crystal, space group, theory, ΔHf [eV atom⁻¹]
Zr3Ge, P42/n, r²SCAN, -0.60